Computed values

When monoclinic barium metatitanate (Pm) is calculated with HSE06, the calculated maximum gap around the Fermi energy is 3.567 eV and the calculated gap between the highest occupied and lowest unoccupied levels is 3.567 eV. Experiment gives BaTiO3 (P4mm) a band gap of 3.15 eV.